First-principles data

Q: What does r²SCAN give for wurtzite MgS (remark: signs depend on the cell's orientation)?
A: The linear EO (Pockels) coefficient r33 is 1.59 pm/V, the linear EO (Pockels) coefficient r13 is -0.35 pm/V and the linear EO (Pockels) coefficient r51 is -0.28 pm/V.

Q: What does r²SCAN and r²SCAN+rVV10 give for monoclinic S1 Se2 [P21, monoclinic] (remark: signs depend on the cell's orientation)?
A: The linear EO (Pockels) coefficient r32 is -0.19 pm/V and the linear EO (Pockels) coefficient r12 is -0.03 pm/V.

Task: estimate the r²SCAN result for monoclinic B1 F1 K1 O4 P1 [Cc, monoclinic] (remark: signs depend on the cell's orientation).
Answer: linear EO (Pockels) coefficient r53 0.74 pm/V, linear EO (Pockels) coefficient r31 0.67 pm/V, linear EO (Pockels) coefficient r21 -0.42 pm/V, linear EO (Pockels) coefficient r62 -0.41 pm/V, linear EO (Pockels) coefficient r42 0.40 pm/V and linear EO (Pockels) coefficient r11 -0.31 pm/V

Q: What does r²SCAN give for monoclinic In1 Nb3 O9 [P21, monoclinic] (remark: signs depend on the cell's orientation)?
A: The linear EO (Pockels) coefficient r52 is -1.37 pm/V and the linear EO (Pockels) coefficient r41 is -0.81 pm/V.

Q: What does r²SCAN give for monoclinic As1 Be1 P1 Si1 [Cc, monoclinic] (remark: signs depend on the cell's orientation)?
A: The linear EO (Pockels) coefficient r23 is -0.82 pm/V, the linear EO (Pockels) coefficient r13 is 0.81 pm/V, the linear EO (Pockels) coefficient r42 is -0.77 pm/V, the linear EO (Pockels) coefficient r51 is 0.76 pm/V, the linear EO (Pockels) coefficient r11 is -0.33 pm/V and the linear EO (Pockels) coefficient r53 is 0.16 pm/V.

Q: What does r²SCAN and r²SCAN+rVV10 give for monoclinic F4 Ge1 Mg1 [C2, monoclinic] (remark: signs depend on the cell's orientation)?
A: The linear EO (Pockels) coefficient r61 is 1.40 pm/V, the linear EO (Pockels) coefficient r41 is -1.27 pm/V, the linear EO (Pockels) coefficient r43 is -1.13 pm/V, the linear EO (Pockels) coefficient r52 is -0.88 pm/V, the linear EO (Pockels) coefficient r22 is 0.73 pm/V and the linear EO (Pockels) coefficient r12 is 0.38 pm/V.

Task: estimate the r²SCAN and r²SCAN+rVV10 result for SiAs4Se8 [F-43m] (remark: signs depend on the cell's orientation).
Answer: linear EO (Pockels) coefficient r41 1.62 pm/V

Q: What does r²SCAN and r²SCAN+rVV10 give for cubic Cd3 Hg1 Te4 [P-43m, cubic] (remark: signs depend on the cell's orientation)?
A: The linear EO (Pockels) coefficient r41 is -9.39 pm/V.

Task: estimate the r²SCAN and r²SCAN+rVV10 result for rhombohedral Cd1 Se1 [R3m, rhombohedral] (remark: signs depend on the cell's orientation).
Answer: linear EO (Pockels) coefficient r33 -4.20 pm/V, linear EO (Pockels) coefficient r13 2.03 pm/V, linear EO (Pockels) coefficient r51 1.99 pm/V and linear EO (Pockels) coefficient r22 -1.10 pm/V

Task: estimate the r²SCAN result for orthorhombic Ag2 Ca1 Ge1 S4 [I222, orthorhombic] (remark: signs depend on the cell's orientation).
Answer: linear EO (Pockels) coefficient r63 2.97 pm/V, linear EO (Pockels) coefficient r41 2.56 pm/V and linear EO (Pockels) coefficient r52 1.59 pm/V

Q: What does r²SCAN and r²SCAN+rVV10 give for monoclinic Hg1 Mg2 Se3 [Cc, monoclinic] (remark: signs depend on the cell's orientation)?
A: The linear EO (Pockels) coefficient r33 is 8.20 pm/V, the linear EO (Pockels) coefficient r21 is 4.76 pm/V, the linear EO (Pockels) coefficient r62 is 3.96 pm/V, the linear EO (Pockels) coefficient r23 is -3.67 pm/V, the linear EO (Pockels) coefficient r11 is -3.42 pm/V and the linear EO (Pockels) coefficient r51 is -3.08 pm/V.

Task: estimate the r²SCAN result for orthorhombic O2 Si1 [C222, orthorhombic] (remark: signs depend on the cell's orientation).
Answer: linear EO (Pockels) coefficient r41 0.05 pm/V, linear EO (Pockels) coefficient r63 -0.02 pm/V and linear EO (Pockels) coefficient r52 0.00 pm/V

Task: estimate the r²SCAN result for Li6AsS5I [Cc] (remark: signs depend on the cell's orientation).
Answer: linear EO (Pockels) coefficient r33 1.72 pm/V, linear EO (Pockels) coefficient r13 -1.35 pm/V, linear EO (Pockels) coefficient r21 1.33 pm/V, linear EO (Pockels) coefficient r11 -0.84 pm/V, linear EO (Pockels) coefficient r51 -0.70 pm/V and linear EO (Pockels) coefficient r62 0.68 pm/V

Q: What does r²SCAN give for triclinic Al4 O11 Y4 [P1, triclinic] (remark: signs depend on the cell's orientation)?
A: The linear EO (Pockels) coefficient r33 is 2.06 pm/V, the linear EO (Pockels) coefficient r23 is -1.48 pm/V, the linear EO (Pockels) coefficient r11 is 1.08 pm/V, the linear EO (Pockels) coefficient r61 is -0.93 pm/V, the linear EO (Pockels) coefficient r13 is -0.91 pm/V and the linear EO (Pockels) coefficient r51 is 0.71 pm/V.

Task: estimate the r²SCAN result for orthorhombic Ba1 F6 Te1 [Fdd2, orthorhombic] (remark: signs depend on the cell's orientation).
Answer: linear EO (Pockels) coefficient r33 2.53 pm/V, linear EO (Pockels) coefficient r42 1.67 pm/V, linear EO (Pockels) coefficient r23 0.53 pm/V, linear EO (Pockels) coefficient r51 0.41 pm/V and linear EO (Pockels) coefficient r13 0.07 pm/V

Q: What does r²SCAN give for monoclinic B6 Ba3 F2 O11 [P21, monoclinic] (remark: signs depend on the cell's orientation)?
A: The linear EO (Pockels) coefficient r22 is -1.34 pm/V, the linear EO (Pockels) coefficient r61 is 0.77 pm/V, the linear EO (Pockels) coefficient r12 is 0.58 pm/V, the linear EO (Pockels) coefficient r32 is 0.51 pm/V, the linear EO (Pockels) coefficient r63 is 0.50 pm/V and the linear EO (Pockels) coefficient r41 is 0.40 pm/V.